Calculated properties

(010) orthorhombic BiVN2F2 surface (Cmmm), slab thickness = 15.1 Å by PBE -> average nearest-neighbor distance ⟨dNN⟩ 2.002 angstrom, distance between the top and bottom atomic planes of the slab 13.41 angstrom, shortest interatomic contact 1.842 angstrom
tetragonal HfZrN2 (hafnium zirconium nitride) (I41/amd), (001) facet, slab thickness = 6.8 Å by PBE -> density of states N(E) averaged over approximately EF ± 0.2 eV 0.372 states/eV per atom
trigonal AlBNSb (P3m1) by LDA -> density of states N(E) averaged over approximately EF ± 0.4 eV 0.103 states/eV per atom
In4AlN5 (C2/m) by PBEsol -> formation energy -0.1 eV/atom
diarsenic triselenide, neutral v_Se (site 2 of 3) in a sheet, 30-atom host supercell by PBE0@PBE (remark: doubtful) -> EA 4.3 eV
MgCu2GeTe4 (I-4), neutral Li interstitial, 32-atom cell by PBEsol -> largest displacement magnitude among host-lattice atoms 0.264 angstrom
hexagonal molybdenum monophosphide (P63/mmc), neutral v_Mo (site 1 of 2), in the molybdenum-rich limit, using a cell of 32 atoms by MACE-MPA-0 (machine-learned potential) -> formation energy 2.4 eV
monoclinic Hg2ZnTe3 (mercury zinc telluride) (Cc) by PBEsol -> formation energy -0.2 eV/atom
(0001) β-tritin tetranitride surface (P63/m), slab thickness = 8.7 Å by PBE -> surface energy γ 1.5 J m-2
tetragonal ditantalum silicide (I4/mcm), neutral v_Ta, in the silicon-rich limit, using a cell of 24 atoms by SevenNet-0 (machine-learned potential) -> formation energy 1.6 eV
(11-20) hexagonal Sr2Ag2AsPb surface (P-6m2), slab thickness = 9.4 Å by PBE -> work function 3.7 eV
trigonal Mn-Fe-Ni compound MnFeNi (P3m1) by MEAM (force field) -> incompressibility 164 GPa
(100) MnP-type tungsten monophosphide surface (Pnma), slab thickness = 11.5 Å by PBE -> density of states N(E) averaged over approximately EF ± 0.2 eV 0.492 states/eV per atom
trigonal tin monocarbide (P3m1), N_C (site 1 of 5), 20% N substitution by HSE06+D3(BJ) -> calculated energy separation between the highest filled and lowest empty states 0.000 eV
(010) orthorhombic vanadium(IV) oxide surface (Pnma), slab thickness = 3.9 Å by PBE -> surface energy γ 0.3 J m-2
zinc blende gallium monoarsenide (F-43m) by PBE -> highest zone-center phonon frequency of the computed cell 250.7 cm^-1